Crystal; System; Functional; Remark; Result
AlN; complex of a Li-for-Al substitution and a S-for-N substitution, charge 0, spin 1/2, about Cs symmetry, nucleus: N with 4 Al at 1.89 to 1.90 Å, 2.88 Å from the atom with the most spin; DD-PBE0 on HSE06 geometries; -; "isotropic ¹⁴N hyperfine coupling a 2.48 MHz; axial ¹⁴N hyperfine coupling b (A∥ = a + 2b) 2.10 MHz; quadrupole coupling eQVzz/h of ¹⁴N 0.10 MHz; net spin on the atom (in its Voronoi cell) 0.035 electrons"
GaN; complex of a Li-for-Ga substitution and an O-for-N substitution, charge 0, spin 1/2, about Cs symmetry, nucleus: N with 3 Ga at 1.94 Å, with the most spin; r2SCAN on HSE06 geometries; in a test radical the isotropic part was over 25% off the all-electron value; "isotropic ¹⁴N hyperfine coupling a 48.5 MHz; axial ¹⁴N hyperfine coupling b (A∥ = a + 2b) 33.0 MHz"
zinc-blende BN; complex of a Mg-for-B substitution and a Mg-for-B substitution, charge 0, spin 1, about C2v symmetry, nucleus: N with 4 B at 1.54 to 1.58 Å, 2.38 Å from the atom with the most spin, mean of 4 alike; DD-PBE0 on HSE06 geometries; probably depends on the cell's size; "isotropic ¹⁴N hyperfine coupling a 1.73 MHz; axial ¹⁴N hyperfine coupling b (A∥ = a + 2b) 1.24 MHz; quadrupole coupling eQVzz/h of ¹⁴N 0.41 MHz; net spin on the atom (in its Voronoi cell) 0.038 electrons"